Formula & System & Theory & Remark & Result \\
\hline
joint attack of aqueous HF and H$_3$O⁺ on cluster-modeled low-k organosilicate (Si(CH$_3$)(OH)$_2$-OH) with Si-O bond rupture & 1 M pre-complexed etchant, +3 explicit H2O, associative route, alternative to the lowest route found & ωB97M-V/SMD//B3LYP-D4 & this method missed its lab check & effective activation Gibbs energy at 25 °C (maximum rise above the lowest preceding minimum, reactants included) 67.4 kJ/mol \\
wurtzite ZnO & hydrogen–sodium defect pair (H$_{i}$–Na$_{Zn}$), most stable geometry for each charge state & DD-r2SCAN & not checked against measurements & lowest eigenvalue of the elastic dipole tensor in charge state 0 (positive for lattice expansion) 8.3 eV; intermediate eigenvalue of the elastic dipole tensor in charge state 0 (positive for lattice expansion) 8.7 eV; maximum eigenvalue of the elastic dipole tensor P$_{ij}$ for q = 0 (positive = expansive) 9.3 eV \\
reaction RhO(Cp)* → Rh(Cp)* + O* on Rh(211) & - & harmonic transition-state theory on RPBE//rev-vdW-DF2 & the barrier may be far too high, as the path may not begin at the reactant's lowest pose & 300 °C reverse rate constant per site at unit coverages, log10(k/s⁻¹) 6.6 \\
a 4-layer stack of InSe in AbbA CaaC AccA CaaC stacking & sites lettered from the bottom, anions in capitals & DFT (LDA) & not checked against measurements; the LDA lacks long-range dispersion & binding energy per pair of adjacent layers 9.94 meV Å⁻² \\